Computed values

the WRh₂(010) surface (space group Pnma) (8.7 Å film) was studied in DFT (PBEsol), where its WF equals 5.13 eV.

Within HSE06 hybrid DFT, the Fe₄Co(010) surface (space group Fmmm) (5.9 Å film) is found to have a WF of 4.92 eV.

A slab cut parallel to the (112̄0) plane of Ta₂Nb₂C₃ (about 8 Å thick (on the ordered crystal's own axes), with W for the outermost Ta) was studied in r2SCAN meta-GGA, where its WF equals 3.96 eV.

Within BEEF-vdW, the Y₆C₂N(010) surface (space group C2/m) (5.3 Å film) is found to have a WF of 3.09 eV.

Within BEEF-vdW, the PdPt₂NiGe₂(112̄0) surface (space group P3m1) (8.0 Å film) is found to have a WF of 5.03 eV.

the HfV₃In₂C₂(112̄0) surface (space group P3m1) (7.6 Å film) was studied in DFT (PBEsol), where its WF equals 3.71 eV.

Within DFT (PBEsol), the Cr₃Fe₃GeAs₂(101̄0) surface (space group P6̄2m) (20.4 Å film) is found to have a WF of 4.27 eV.

Within r2SCAN+SOC, the Ba₅Ca(010) surface (space group Amm2) (4.3 Å film) is found to have a WF of 2.28 eV.

A slab cut parallel to the (112̄0) plane of Zr₂WVC₄ (about 8 Å thick, with Nb for the outermost Zr) was studied in HSE06 hybrid DFT (remark: doubtful: the cells may differ in a second way, such as a distortion that only some of them made, so their differences needn't come from the stated change), where its WF equals 3.97 eV.

the TaPt₂(110) surface (space group I4/mmm) (11.9 Å film) was studied in DFT (PBEsol), where its WF equals 5.02 eV.

the ScNbGe(001) surface (space group P4/nmm) (14.8 Å film) was studied in SCAN+rVV10, where its WF equals 2.71 eV.

the TiV₂Mn(010) surface (space group Immm) (12.4 Å film) was studied in DFT (PBEsol), where its WF equals 4.64 eV.

Within HSE06 hybrid DFT, the CoPd₄Al₅(101) surface (space group P4/mmm) (11.6 Å film) (remark: doubtful) is found to have a WF of 4.33 eV.

Within DFT-LDA, the Y₆AsN₂S₂(110) surface (space group C2/m) (5.3 Å film) is found to have a WF of 3.10 eV.

Within HISS, the La₃AuGa₃Ge₂(101̄0) surface (space group P6̄2m) (18.9 Å film) is found to have a WF of 2.53 eV.

the ZrTi₂Ni₉(0001) surface (space group R3̄m) (6.2 Å film) was studied in DFT (PBEsol), where its WF equals 4.99 eV.

the Ti₂ZnAl₃(100) surface (space group Cmmm) (5.8 Å film) was studied in DFT-LDA, where its WF equals 3.89 eV.

the Ir₃Pt(110) surface (space group P4/mmm) (9.6 Å film) was studied in r2SCAN+SOC, where its WF equals 5.60 eV.

the Y₂ScAu(100) surface (space group Imm2) (10.7 Å film) was studied in v2-sregTM, where its WF equals 3.29 eV.

Within optB88-vdW, a slab cut parallel to the (100) plane of AgCu₄Al₂ (about 8 Å thick (on the ordered crystal's own axes), with Rh for the outermost Ag) is found to have a WF of 4.58 eV.

The (001) surface of Au4Al (space group P213) (13.8 Å film) was studied in DFT (PBEsol), where its WF equals 4.85 eV.

the Rh₂NiAl₄(0001) surface (space group R3̄m) (6.7 Å film) was studied in DFT (PBEsol), where its WF equals 4.26 eV.

the NbCo₂Cu(110) surface (space group Fm3̄m) (10.2 Å film) was studied in HSE06 hybrid DFT, where its WF equals 4.48 eV.

A slab cut parallel to the (001) plane of MnAl₂Ge (about 8 Å thick (on the ordered crystal's own axes), with Ga for the outermost Al) was studied in r2SCAN meta-GGA (remark: doubtful), where its WF equals 4.38 eV.